First-principles data

r²SCAN predicts that PtFe$_2$ [I4$_1$/amd] has a net spin moment of 2.12 μ_B/atom. r2SCAN+rVV10 predicts that SnCdS [P2$_1$/m] has a formation energy of -0.21 eV/atom. r²SCAN predicts that the (110) surface of NiLuSi$_2$ [Cmcm] (NSP calculation) has a specific surface energy of 1.60 J m⁻². r²SCAN gives the (100) surface of Fe3Co [P4/mmm] (remark: on the Fe side of (100), next to Fe) a H$_2$O dissociation barrier relative to the adsorbed molecule at the r2SCAN level of 0.48 eV, an energy barrier for dissociating gaseous H$_2$O on the surface (r²SCAN) of 0.03 eV, a r²SCAN co-adsorption energy of adjacent H$_2$O fragments of -1.67 eV and an E$_{TS}$ for H$_2$O dissociation in r2SCAN of 0.031 eV. r²SCAN gives the (111) surface of InCu$_2$Mg$_6$ [Immm] a vacuum work function of 3.90 eV. r2SCAN+rVV10 gives the (0001) surface of HgK$_4$As$_2$ [R$\bar{3}$m] an ionization energy of 2.52 eV. r2SCAN+rVV10 gives Ag2SiSe3 [Cmc21] a formation energy of -0.29 eV/atom. r²SCAN predicts that Pd$_2$LaP$_2$ [I4/mmm] has a net spin moment of 0.00 μ_B/atom.